Calculated properties

- Sc3CoAu2 [P4/mmm]: PBEsol+DMFT calculated band gap 0.00 eV
- Na4IrS4 [C2/m]: DFT-PBEsol (remark: not the ground state) density 3.528 g/cm³, mean distance to the nearest neighbour 2.540 Å, lattice constant a 8.804 Å, lattice constant b 6.860 Å, lattice constant c 6.464 Å, β of the conventional cell 96.08 °
- CoNi3 [P-6m2], +1.5% biaxial strain in the (0001) plane: CHGNet 0.3.0 (machine-learned potential) energy relative to the unstrained cell 4.773 meV/atom, mean in-plane stress, positive in tension 4.538 GPa
- C₂N₄O₄Se₃ [C2/c]: SevenNet-0+D3(BJ) (machine-learned potential) volume 16.5 Å³/atom
- NiCu₉ [Cm], -3% uniaxial strain parallel to [001]: MACE-MPA-0 (machine-learned potential) energy relative to the unstrained cell 3.729 meV/atom, uniaxial stress, positive in tension -3.175 GPa
- PbSiGe2 [Pmm2]: DFT-HSE06 lowest optical phonon at the zone centre (negative if imaginary) 42.33 cm⁻¹
- Rb₂MgBr₂Cl₂ [I4/mmm]: DFT-PBEsol static permittivity 7.0
- CuNiO₂ [I4₁22], +3% isotropic strain within the (100) plane: PET-MAD-S 1.6 (machine-learned potential) energy relative to the unstrained cell 13.45 meV/atom, mean in-plane stress, positive in tension 6.846 GPa
- TiNb₃CN₃ [R3m], -3% isotropic strain within the (10-10) plane: PET-MAD-S 1.6 (machine-learned potential) energy relative to the unstrained cell 23.84 meV/atom, mean in-plane stress, positive in tension -12.33 GPa
- Hf₄C₂AsS [P-6m2]: DFT (LDA) density of states within about 0.2 eV of the Fermi level 0.328 states/eV per atom
- TaCr₇ [I4/mmm], at 6 gigapascals: MACE-MPA-0 (machine-learned potential) elastic constant C44 71.87 GPa, Poisson's ratio (Hill average) 0.319, longitudinal speed of sound in a polycrystal 6.266 km/s, transverse speed of sound in a polycrystal 3.232 km/s, elastic Debye temperature 465.6 K
- ordered Al₀.₅Ga₀.₅Se [Cm]: r²SCAN+D3(BJ) energy of formation -0.76 eV/atom
- Sr₃Ta₂O₈ [R-3m], uniaxial ε_[1-100] = +2%, ε_⊥ = 0: DFT-PBEsol energy relative to the unstrained cell 1.627 meV/atom, uniaxial stress, positive in tension 1.939 GPa
- CoPt₂Cu₃ [Pmmm], +0.5% isotropic strain within the (001) plane: PET-OMat-S (machine-learned potential) volume 13.1 Å³/atom
- Ta₃Pd₂ [I4/mmm], -1.5% isotropic strain within the (100) plane: DFT-r2SCAN density of states within about 0.2 eV of the Fermi level 0.664 states/eV per atom, energy relative to the unstrained cell 3.907 meV/atom, mean in-plane stress, positive in tension -2.511 GPa
- Cr2AgCu [P4/mmm]: HSE12 (remark: doubtful: it relaxed to a cell whose proportions differ from the given one's by over 8%) net moment 0.00 μB/atom
- Rh₈Cu [I4/mmm], at 4 gigapascals: vdW-DF2 volume 14.9 Å³/atom
- iodotrifluoromethane (CIF₃) [Cmc2₁], +1.5% isotropic strain within the (010) plane: HSE06+D3 calculated band gap 4.80 eV
- Ti3Ru2Cu [P4/mmm], +2.4% uniaxial strain along [001], other dimensions held: DFT-r2SCAN calculated band gap 0.00 eV
- Sr₂FeCuO₄ [C2/m], at 1.5 gigapascals: DFT-PBEsol largest spin moment on one atom 2.360 μB
- Mn₃TeO₈ [P2]: DFT-r2SCAN net moment 0.92 μB/atom
- FeCo₁₀Ni [Pmm2]: OFR2 (remark: doubtful: it includes the strain energy of another functional's geometry) energy of formation 0.01 eV/atom
- magnesium hexafluorostannate (MgSnF₆) [P-31c]: SevenNet-0 (machine-learned potential) (remark: without LO-TO splitting) top optical phonon 605 cm-1
- Sc2MnCuPb4 [Amm2]: PBEsol+DMFT largest lasting moment of a d shell in the paramagnet 3.326 μB, largest instantaneous moment of a d shell 3.509 μB
- NaPbRhH₆ [F-43m]: DFT-PBEsol calculated smallest direct gap 1.651 eV
- Zr₄V₅ [I4/mmm]: DFT-PBEsol energy of formation 0.15 eV/atom
- Mo₂V₂STe₇ [P3m1]: PBEsol+DMFT largest lasting moment of a d shell in the paramagnet 0.752 μB, largest instantaneous moment of a d shell 1.994 μB, mass enhancement of the quasiparticles 1.641
- Ni₃Te₄ [C2/m], at 4.5 gigapascals: mBEEF density of states within about 0.2 eV of the Fermi level 0.535 states/eV per atom
- Mn₂Au₄Cu₃ [C2/m]: DFT-r2SCAN lattice constant a 8.643 Å, lattice constant b 3.950 Å, lattice constant c 8.293 Å, density 13.39 g/cm³, mean distance to the nearest neighbour 2.684 Å, β of the conventional cell 107.5 °
- AlSbSe [P21/m]: MS2 hole mass (harmonic mean over directions) 0.445 m_e
- BaPb₂Te₂Se [Immm]: PET-OMat-S (machine-learned potential) lowest optical phonon at the zone centre (negative if imaginary) 19.62 cm⁻¹
- Be2Cd3Se2Te3 [R3m]: DFT-r2SCAN volume 27.7 Å³/atom